| formula | space group | method | result |
|---|---|---|---|
| triclinic C₁₄H₂₆CuO₂₀S₂ | P-1, no. 2 | r2SCAN+rVV10 | mean atoms-in-molecules (AIM) basin volume for Cu 9.5 Å^3; mean atoms-in-molecules (AIM) basin volume for H 2.7 Å^3; mean atoms-in-molecules (AIM) basin volume for C 9.1 Å^3; mean atoms-in-molecules (AIM) basin volume for O 17.3 Å^3; mean atoms-in-molecules (AIM) basin volume for S 5.2 Å^3 |
| orthorhombic YCo₂In₅ | Immm, no. 71 | r2SCAN | mean atoms-in-molecules (AIM) basin volume for Y 19.1 Å^3; mean atoms-in-molecules (AIM) basin volume for Co 17.9 Å^3; mean atoms-in-molecules (AIM) basin volume for In 22.7 Å^3 |
| hexagonal Y₂Fe₁₂As₇ | P-6, no. 174 | r2SCAN | mean atoms-in-molecules (AIM) basin volume for Y 14.4 Å^3; mean atoms-in-molecules (AIM) basin volume for Fe 12.2 Å^3; mean atoms-in-molecules (AIM) basin volume for As 19.5 Å^3 |
| hexagonal Sc₃Ni₇B₂ | P6₃/mmc, no. 194 | r2SCAN | mean atoms-in-molecules (AIM) basin volume for Sc 10.7 Å^3; mean atoms-in-molecules (AIM) basin volume for Ni 13.6 Å^3; mean atoms-in-molecules (AIM) basin volume for B 7.8 Å^3 |
| trigonal YSc₃Zn₈ | P3m1, no. 156 | r2SCAN | mean atoms-in-molecules (AIM) basin volume for Y 16.1 Å^3; mean atoms-in-molecules (AIM) basin volume for Sc 12.7 Å^3; mean atoms-in-molecules (AIM) basin volume for Zn 18.9 Å^3 |
| monoclinic In₅Al | Cm, no. 8 | r2SCAN | mean atoms-in-molecules (AIM) basin volume for In 26.3 Å^3; mean atoms-in-molecules (AIM) basin volume for Al 19.7 Å^3 |
| orthorhombic SrMn₂O₄ | Pbcm, no. 57 | r2SCAN+U | mean atoms-in-molecules (AIM) basin volume for Sr 14.9 Å^3; mean atoms-in-molecules (AIM) basin volume for Mn 8.8 Å^3; mean atoms-in-molecules (AIM) basin volume for O 12.8 Å^3 |
| RbTl3Cr2Cl9 | P-3m1 | r2SCAN+U+rVV10 | mean atoms-in-molecules (AIM) basin volume for Rb 27.4 Å^3; mean atoms-in-molecules (AIM) basin volume for Tl 31.4 Å^3; mean atoms-in-molecules (AIM) basin volume for Cr 9.9 Å^3; mean atoms-in-molecules (AIM) basin volume for Cl 28.3 Å^3 |
| orthorhombic Sr₂Ag₂Al | Fdd2, no. 43 | r2SCAN | mean atoms-in-molecules (AIM) basin volume for Sr 22.0 Å^3; mean atoms-in-molecules (AIM) basin volume for Ag 33.1 Å^3; mean atoms-in-molecules (AIM) basin volume for Al 27.1 Å^3 |
| monoclinic Mg₂Pt₂Al | C2/c, no. 15 | r2SCAN | mean atoms-in-molecules (AIM) basin volume for Mg 6.3 Å^3; mean atoms-in-molecules (AIM) basin volume for Pt 33.2 Å^3; mean atoms-in-molecules (AIM) basin volume for Al 9.1 Å^3 |
| C8H4N4S2 | P21/c | r2SCAN+rVV10 | mean atoms-in-molecules (AIM) basin volume for C 8.8 Å^3; mean atoms-in-molecules (AIM) basin volume for H 6.4 Å^3; mean atoms-in-molecules (AIM) basin volume for N 15.8 Å^3; mean atoms-in-molecules (AIM) basin volume for S 24.3 Å^3 |
| PdMo6Te6 | C2 | r2SCAN+rVV10 | mean atoms-in-molecules (AIM) basin volume for Pd 20.3 Å^3; mean atoms-in-molecules (AIM) basin volume for Mo 15.2 Å^3; mean atoms-in-molecules (AIM) basin volume for Te 34.8 Å^3 |